Calculations on AgAlO2 (Pna21) (-3.6% biaxial strain in the (001) plane) with r2SCAN+D3(BJ) yield an average electronic part of the relative permittivity of 3.973 and a static refractive index n(0) averaged over directions of 1.993.